Task: estimate the DFT-PBEsol result for LaCe5IrSe2 (space group Amm2).
Answer: average volume per atom 23.7 A^3/atom

Q: What does SevenNet-l3i5 (machine-learned potential) give for Ti5NbIr6 (space group Immm) (remark: without LO-TO splitting)?
A: The highest optical phonon frequency at Γ is 231 1/cm.

Q: What does RPA@r2SCAN give for LiZrRhSn (space group F-43m) (remark: doubtful: it includes the strain energy of another functional's geometry)?
A: The heat of formation is -0.83 eV atom⁻¹.

Q: What does r2SCAN+rVV10 give for Ba2TiNbO6 (space group P4/mmm) (under +2.25% shear between [100] and [001])?
A: The calculated bandgap energy is 0.00 eV.

Task: estimate the r2SCAN+rVV10 result for RbCuC2 (space group P4_2/mmc) (remark: doubtful).
Answer: direction-averaged hole mass m_h (harmonic mean) 1.055 mₑ

Q: What does vdW-DF-cx give for PbHg2STe2 (space group P3m1)?
A: The heat of formation is -0.25 eV atom⁻¹.

Q: What does DFT-r2SCAN give for Ga4AlAs5 (space group I-4)?
A: The lowest optical phonon frequency at Γ (imaginary shown as negative) is 95.71 1/cm.

Q: What does DFT-r2SCAN give for AgSn2Se3 (space group Immm) (under biaxial strain of -1% in the (001) plane)?
A: The calculated bandgap energy is 0.00 eV.